First-principles data

We ran r²SCAN on Te_Ga in rhombohedral lanthanum gallate (1/6 substitution) (remark: doubtful: two programs disagree under PBEsol) and found that its substitutional energy is 5.9 eV.